Crystal	Case	Theory	Remark	Result
bulk AlAs (F-43m) in which Be substitutes for 6.25% of the Al (N_Be = 1.4×10²¹ cm⁻³)	periodic array of neutral dopants, at the undoped r2SCAN lattice, no spin-orbit coupling	HSE06 on r2SCAN geometries	not checked against measurements	M_rms·V_cell for dopant scattering of holes (q = 0.78 Å⁻¹, states 0.18 eV from Ev) 36 eV Å³
bulk AlSb (F-43m) in which Be substitutes for 6.25% of the Al (N_Be = 1.1×10²¹ cm⁻³)	periodic array of neutral dopants, at the undoped r2SCAN+rVV10 lattice, no spin-orbit coupling	HSE06 on r2SCAN geometries	not checked against measurements	M_rms·V_cell for dopant scattering of holes (q = 0.72 Å⁻¹, states 0.22 eV from Ev) 36 eV Å³
BAs (F-43m) with Be on 3.12% of the B sites (1.1×10²¹ cm⁻³)	periodic array of neutral dopants, at the undoped r2SCAN lattice, no spin-orbit coupling	HSE06 on r2SCAN geometries	not checked against measurements	M_rms·V_cell for dopant scattering of holes (q = 0.66 Å⁻¹, states 0.48 eV from Ev) 58 eV Å³
bulk BAs (F-43m) in which Ge substitutes for 3.12% of the As (N_Ge = 1.1×10²¹ cm⁻³)	periodic array of neutral dopants, at the undoped r2SCAN lattice, no spin-orbit coupling	HSE06 on r2SCAN geometries	not checked against measurements	M_rms·V_cell for dopant scattering of holes (q = 0.66 Å⁻¹, states 0.48 eV from Ev) 58 eV Å³
boron-doped diamond (Fd-3m, 3.12% of C sites substituted, 5.5×10²¹ cm⁻³)	periodic array of neutral dopants, at the undoped r2SCAN lattice, no spin-orbit coupling	TASK on r2SCAN geometries	not checked against measurements	M_rms·V_cell for dopant scattering of holes (q = 1.25 Å⁻¹, states 0.82 eV from Ev) 57 eV Å³